BaMgAg2In (space group I-4m2) | DFT-r2SCAN | reflectance (λ = 450 nm) 54 % | reflectance (λ = 550 nm) 63 % | reflectance (λ = 633 nm) 75 % | reflectance (λ = 650 nm) 76 %
rhombohedral AgCs3S2 (space group R-3c) | r2SCAN+rVV10 | conduction-band effective mass 0.46 m₀